| Compound | Case | Method | Remark | Initial-state chemical shift of the Mg 2p binding energy with respect to the defect-free host, averaged over 9 atoms located 3.0 Å from the center of the defect [eV] |
|---|---|---|---|---|
| rock-salt magnesium oxide | substitutional Pt on the Mg site, charge state +2 | r²SCAN | such values missed their lab check, which had only other elements; the frozen core may make Mg's shifts 10 to 20% too large | 0.84 |